Calculated properties

Compound; Case; Method; Remark; Result
Ga2O3 in the amorphous phase; "Ga atom (bonded to 5 O; 3.51 Å from the defect) at interstitial H (charge +1; as a hydroxyl; nearest metals Ga at 2.4 Å, Ga at 2.5 Å, Ga at 2.7 Å, Ga at 3.0 Å and Ga at 3.5 Å)"; LAK on r2SCAN geometries; "such values missed their lab check; a learned potential made the glass; includes a lasting rearrangement of the glass"; ⁷¹Ga quadrupole coupling constant (C_Q) 21.8 MHz
InGaZnO4 in the amorphous phase; "Ga atom (bonded to 5 O; 3.56 Å from the defect) at an O vacancy holding one H (charge -1; as H on metal; the missing O was bonded to 2 In and 1 Zn; nearest metals In at 1.8 Å, In at 1.9 Å, Zn at 2.2 Å, Ga at 2.8 Å and Ga at 3.0 Å)"; r²SCAN; "such values missed their lab check; a learned potential made the glass; the structure isn't a minimum in HSE06; it may ionize in a larger cell; metals trap two of the electrons, and in HSE06 such forms are almost never as stable as charge +1"; "⁷¹Ga quadrupole coupling constant (C_Q) 13.9 MHz; asymmetry parameter η of the electric field gradient tensor 0.74"
In-Ga-O in the amorphous phase (In:Ga at. ratio 1:5); "Ga atom (bonded to 5 O; 2.76 Å from the defect) at interstitial H (charge -1; as a hydroxyl; nearest metals Ga at 2.6 Å, Ga at 2.6 Å, Ga at 2.7 Å, Ga at 2.8 Å and Ga at 3.0 Å)"; HSE06 on r2SCAN geometries; "such values missed their lab check; a learned potential made the glass; metals trap two of the electrons, and in HSE06 such forms are almost never as stable as charge +1; includes a lasting rearrangement of the glass"; ⁷¹Ga quadrupole coupling constant (C_Q) -16.8 MHz
amorphous Ga-Zn oxide (Ga:Zn = 5:1); "Ga atom (bonded to 4 O; 2.81 Å from the defect) at an O vacancy with one H 2.8 Å away (charge -1; as H on metal; the missing O was bonded to 3 Ga; the metals nearest to the vacant site are Ga at 1.5 Å, Ga at 1.6 Å, Ga at 2.3 Å, Ga at 2.9 Å and Ga at 3.1 Å)"; LAK on r2SCAN geometries; "such values missed their lab check; a learned potential made the glass; metals trap two of the electrons"; ⁷¹Ga quadrupole coupling constant (C_Q) -19.3 MHz
non-crystalline In–Ga–Zn oxide with [In]:[Ga]:[Zn] = 3:2:1; "Ga atom (bonded to 4 O; 3.46 Å from the defect) at interstitial H (charge -1; as H on metal; nearest metals In at 1.8 Å, Zn at 2.1 Å, Ga at 2.7 Å, Zn at 3.1 Å and Ga at 3.5 Å)"; LAK on r2SCAN geometries; "such values missed their lab check; a learned potential made the glass; usually not the lowest form at this charge"; ⁷¹Ga quadrupole coupling constant (C_Q) 11.1 MHz
Ga-Zn-O in the amorphous phase (Ga:Zn at. ratio 1:1); "Ga atom (bonded to 4 O; 1.99 Å from the defect) at an O vacancy (charge +2; the missing O was bonded to 2 Ga and 1 Zn; nearest metals Ga at 2.0 Å, Ga at 2.1 Å, Zn at 2.1 Å, Ga at 2.2 Å and Ga at 3.2 Å)"; LAK on r2SCAN geometries; "such values missed their lab check; a learned potential made the glass; includes a lasting rearrangement of the glass"; ⁷¹Ga quadrupole coupling constant (C_Q) 40.3 MHz
In-Ga-O in the amorphous phase (In:Ga at. ratio 1:1); "Ga atom (with a share of the trapped electrons; neighbours O at 1.89 and 2.03 Å; H at 1.70 Å; nearest metal In at 2.64 Å; 1.53 Å from the defect) at an O vacancy holding one H (charge -1; as H on metal; the missing O was bonded to 3 In and 1 Ga; nearest metals Ga at 1.5 Å, In at 2.4 Å, In at 2.4 Å, In at 2.5 Å and Ga at 3.6 Å)"; LAK on r2SCAN geometries; "such values missed their lab check; a learned potential made the glass; it may ionize in a larger cell; metals trap two of the electrons, and in HSE06 such forms are almost never as stable as charge +1; the sign means little, as η is near 1"; "⁷¹Ga quadrupole coupling constant (C_Q) -17.8 MHz; asymmetry parameter η of the electric field gradient tensor 0.92"
amorphous In-Ga-Zn oxide (In:Ga:Zn = 2:3:1); "Ga atom (bonded to 5 O; 3.56 Å from the defect) at an O vacancy holding two H (charge +2; as one H on metal and a hydroxyl; the missing O was bonded to 1 In, 2 Ga and 1 Zn; nearest metals Ga at 1.8 Å, Ga at 2.3 Å, In at 2.4 Å, Zn at 2.8 Å and Ga at 3.4 Å)"; LAK on r2SCAN geometries; "such values missed their lab check; a learned potential made the glass"; ⁷¹Ga quadrupole coupling constant (C_Q) 12.9 MHz
amorphous In-Ga-Zn oxide (In:Ga:Zn = 1:4:1); "Ga atom (bonded to 5 O; to 4 O without the defect; 3.68 Å from the defect) at an O vacancy (charge 0; the missing O was bonded to 3 Ga; nearest metals Ga at 1.4 Å, Ga at 1.7 Å, Ga at 2.0 Å, Ga at 3.3 Å and Ga at 3.7 Å)"; HSE06 on r2SCAN geometries; "such values missed their lab check; a learned potential made the glass; includes a lasting rearrangement of the glass"; ⁷¹Ga quadrupole coupling constant (C_Q) -12.2 MHz
amorphous In-Ga-Zn oxide (In:Ga:Zn = 1:2:1); "Ga atom (bonded to 4 O; 3.21 Å from the defect) at an O vacancy holding one H (charge -1; as H on metal; the missing O was bonded to 1 In, 1 Ga and 1 Zn; nearest metals Ga at 1.6 Å, Zn at 1.7 Å, In at 2.5 Å, Zn at 3.2 Å and Ga at 3.2 Å)"; LAK on r2SCAN geometries; "such values missed their lab check; a learned potential made the glass; metals trap two of the electrons, and in HSE06 such forms are almost never as stable as charge +1"; ⁷¹Ga quadrupole coupling constant (C_Q) 8.8 MHz
Ga-Zn-O in the amorphous phase (Ga:Zn at. ratio 1:5); "Ga atom (bonded to 4 O; 3.97 Å from the defect) at interstitial H (charge -1; as H on metal; nearest metals Zn at 1.7 Å, Zn at 1.8 Å, Zn at 2.8 Å, Zn at 3.3 Å and Zn at 3.4 Å)"; r²SCAN; "such values missed their lab check; a learned potential made the glass; usually not the lowest form at this charge"; "⁷¹Ga quadrupole coupling constant (C_Q) 13.0 MHz; asymmetry parameter η of the electric field gradient tensor 0.41"
In-Ga-O in the amorphous phase (In:Ga at. ratio 1:2); Ga atom (bonded to 5 O at 1.85 to 2.11 Å) (the lower in coupling of 2 such), defect-free quenched configuration #3; r²SCAN; "such values missed their lab check; a learned potential made the glass"; "⁷¹Ga quadrupole coupling constant (C_Q) -14.7 MHz; asymmetry parameter η of the electric field gradient tensor 0.55"
non-crystalline In–Ga–Zn oxide with [In]:[Ga]:[Zn] = 2:1:2; "Ga atom (bonded to 5 O; to 4 O without the defect; 3.36 Å from the defect) at interstitial H (charge -1; as H on metal; nearest metals Ga at 1.7 Å, In at 1.8 Å, Zn at 3.0 Å, In at 3.0 Å and Zn at 3.1 Å)"; r²SCAN; "such values missed their lab check; a learned potential made the glass; usually not the lowest form at this charge; includes a lasting rearrangement of the glass"; "⁷¹Ga quadrupole coupling constant (C_Q) 13.0 MHz; asymmetry parameter η of the electric field gradient tensor 0.57"
amorphous Ga-Zn oxide (Ga:Zn = 1:2); "Ga atom (bonded to 5 O; 3.43 Å from the defect) at interstitial H (charge +1; as a hydroxyl; nearest metals Zn at 2.5 Å, Zn at 2.5 Å, Zn at 2.5 Å, Zn at 2.8 Å and Zn at 2.8 Å)"; r²SCAN; "such values missed their lab check; a learned potential made the glass"; "⁷¹Ga quadrupole coupling constant (C_Q) 16.1 MHz; asymmetry parameter η of the electric field gradient tensor 0.77"
non-crystalline In–Ga–Zn oxide with [In]:[Ga]:[Zn] = 3:1:1; Ga atom (bonded to 5 O at 1.85 to 2.31 Å), defect-free quenched configuration #6; r²SCAN; "such values missed their lab check; a learned potential made the glass"; "⁷¹Ga quadrupole coupling constant (C_Q) -21.2 MHz; asymmetry parameter η of the electric field gradient tensor 0.73"
Ga-Zn-O in the amorphous phase (Ga:Zn at. ratio 2:1); Ga atom (bonded to 4 O at 1.80 to 1.90 Å) (the higher in coupling of 2 such), defect-free quenched configuration #5; r²SCAN; "such values missed their lab check; a learned potential made the glass; the sign means little, as η is near 1"; "⁷¹Ga quadrupole coupling constant (C_Q) 22.6 MHz; asymmetry parameter η of the electric field gradient tensor 0.90"
amorphous In-Ga oxide (In:Ga = 2:1); "Ga atom (bonded to 4 O; 3.90 Å from the defect) at interstitial H (charge -1; as a hydroxyl; nearest metals Ga at 2.4 Å, In at 2.6 Å, Ga at 2.8 Å, In at 3.0 Å and In at 3.1 Å)"; HSE06 on r2SCAN geometries; "such values missed their lab check; a learned potential made the glass; metals trap two of the electrons, and in HSE06 such forms are almost never as stable as charge +1"; ⁷¹Ga quadrupole coupling constant (C_Q) -15.5 MHz
amorphous In-Ga oxide (In:Ga = 3:1); Ga atom (bonded to 5 O at 1.88 to 2.05 Å), defect-free, quenched sample 6; r²SCAN; "such values missed their lab check; a learned potential made the glass; the sign means little, as η is near 1"; "⁷¹Ga quadrupole coupling constant (C_Q) -19.8 MHz; asymmetry parameter η of the electric field gradient tensor 0.96"
non-crystalline In–Ga–Zn oxide with [In]:[Ga]:[Zn] = 2:1:3; "Ga atom (bonded to 4 O; 2.72 Å from the defect) at interstitial H (charge -1; as a hydroxyl; nearest metals Zn at 2.5 Å, Zn at 2.6 Å, Zn at 2.6 Å, Ga at 2.7 Å and In at 2.7 Å)"; LAK on r2SCAN geometries; "such values missed their lab check; a learned potential made the glass; it may ionize in a larger cell; metals trap two of the electrons, and in HSE06 such forms are almost never as stable as charge +1"; ⁷¹Ga quadrupole coupling constant (C_Q) 15.2 MHz